Calculated properties

Mo(110) surface with a 1/2 ML (2×1) oxygen overlayer in threefold sites, surface Mo atom (bonded to O and 10 Mo, and to C of the adsorbate; 0.9 Å below the adsorbate-free surface's top heavy atom) beside intact adsorbed 1,3-dimethylimidazol-2-ylidene, θ = 0.89 nm⁻² | PBEsol ΔSCF on r2SCAN+rVV10 geometries (remark: its lab check passed, but had no case like this) | Mo 3d5/2 binding energy (referenced to the Fermi level, calibrated to one measured line): 228.06 eV | Mo 3d5/2 CLS relative to the substrate component: 0.16 eV